Compound & Symmetry & Method & Bulk modulus [GPa] \\
\hline
Ta$_2$AgAl$_3$ & P6$_3$/mmc & DFT-PBEsol & 166 \\
SrMg$_5$TeSe$_5$ & P1 & PET-OMAD-S+D3(BJ) (machine-learned potential) & 60 \\
Y$_4$SbBi$_3$ & P2/c & DFT-HSE06 & 60 \\
ordered Mg$_{0.5}$Cd$_{0.5}$Se & I-42d & DFT-r2SCAN & 50 \\